First-principles data

1. ZrS2 on PtTeSe: r²SCAN+rVV10 E_b 14.5 meV/Å^2, separation between the two sheets 3.32 Å, interlayer dipole step 0.0632 eV
2. iron (110)/yttrium oxide (110): r²SCAN+rVV10 (remark: this method failed a lab check: a work of adhesion's change between two substrates) interface separation energy 1.64 J/m2, work of adhesion (limited to the metal's work of cohesion) 1.64 J/m2, wetting angle 115 degrees
3. ZrTi2O in Cmmm: r2SCAN meta-GGA average volume per atom 15 Å^3/atom
4. gold (110)/potassium bismuth sulfide (10-14) stack: r²SCAN+rVV10 (remark: this method failed a lab check: work of separation) work of separation per unit area 1.06 J/m2
5. nickel (111)/SrO-ended strontium titanate (001): r²SCAN+rVV10 separation between the metal and substrate slabs 2.37 Å
6. P212121 KAs(001) on P21/c HfO2(11-1): r²SCAN+rVV10 with HSE06 band edges valence band offset E_v(film) − E_v(substrate) 4.57 eV, conduction band offset E_c(film) − E_c(substrate) 0.255 eV
7. rhombohedral lanthanum aluminate (10-14) on a CdZnTe2 (100) [zincblende (110)] substrate: r²SCAN+rVV10 with HSE06 band edges valence band offset E_v(film) − E_v(substrate) -2.91 eV, conduction band offset E_c(film) − E_c(substrate) 0.808 eV
8. 4H-SiC with a SiO0.8N0.8 overlayer: dielectric-dependent PBE0 (remark: a learned potential made the glass) theoretical insulator bandgap E_g 6.43 eV
9. germanium/SiGe (Ge fraction 0.4375) heterostructure, pseudomorphic on Ge(001): HSE06 with spin–orbit coupling conduction band offset E_c(second layer) − E_c(first layer) -0.395 eV, valence band offset E_v(first layer) − E_v(second layer) 0.329 eV, theoretical band gap E_g of the first layer 0.716 eV, theoretical band gap E_g of the second layer 0.649 eV
10. Si3Ge (110) [diamond structure (100)] on a zinc aluminum telluride (100) substrate: r²SCAN+rVV10 with HSE06 band edges valence band offset E_v(film) − E_v(substrate) 0.552 eV, conduction band offset E_c(film) − E_c(substrate) -0.819 eV
11. R-3m PdCoO2(01-12) on Pnma LaYO3(001): r²SCAN+rVV10 shortest interatomic distance across the interface 1.93 Å
12. P4/nmm SrTiN2(001) on P-4m2 AlGaAs2(001) [zincblende (100)]: r²SCAN+rVV10 with HSE06 band edges valence band offset E_v(film) − E_v(substrate) -1.01 eV, conduction band offset E_c(film) − E_c(substrate) -0.846 eV